InTeS (001) surface (space group Cmcm), 14.2-Å-thick slab by mBEEF → work function 5.12 eV
Ti2WCu4Al (space group P21/m), (100) surface, 11.6 Å film by rev-vdW-DF2 → work function 3.53 eV